First-principles data

formula	space group	case	functional	remark	work function [eV]
hexagonal ZrPtGe(11-20) surface	P63mc, No. 186	t_film = 8.6 Å	LDA	-	4.75
monoclinic LiRuO3(001) surface	P21/m, No. 11	t_film = 7.1 Å	LDA	-	6.09
Pd4Sn	Fdd2	(100) surface, 4.8 Å film	GGA-PBEsol	doubtful: the cells may differ in a second way, such as a distortion that only some of them made, so their differences needn't come from the stated change	5.07
L12 FePd3(311) surface	Pm-3m, No. 221	t_film = 3.5 Å	GGA-PBEsol	-	4.69
IrNi	R-3m	(10-10) surface, 4.6 Å film	vdW-DF	-	4.73
orthorhombic Fe4Co3PtNi2(010) surface	Amm2, No. 38	t_film = 3.6 Å	HSE	-	4.31
VSn3SSe7	Pm	sheet, 1 layer	LDA	doubtful	5.77
hexagonal SrCuP(11-20) surface	P-6m2, No. 187	t_film = 18.2 Å	GGA-PBEsol	-	3.12
cubic YScIrZn(110) surface	F-43m, No. 216	t_film = 7.1 Å	GGA-PBEsol	-	3.56
tetragonal Ti2Co(100) surface	I4/mcm, No. 140	t_film = 8.7 Å	r2SCAN+rVV10	-	2.85
Fe6Co2N	-	(101)-cut slab, ≈8-Å-thick layer with the outermost Co substituted by Mn, indices in the ordered crystal's lattice basis	GGA-PBEsol	-	4.82
orthorhombic Ni5Ga6(001) surface	Immm, No. 71	t_film = 17.8 Å	vdW-DF-C09	-	4.59
monoclinic Ca2Rh2Sb(100) surface	C2/c, No. 15	t_film = 9.6 Å	optPBE-vdW	-	3.52
La5AgIn4	P4/mmm	(101) surface, 10.9 Å film	HSE12	-	3.61
AuGa	-	(10-10) film, about 10 Å thick	HSE	-	4.16
La3B2N4	Immm	(100) surface, 5.4 Å film	GGA-PBEsol	doubtful: the cells may differ in a second way, such as a distortion that only some of them made, so their differences needn't come from the stated change	3.03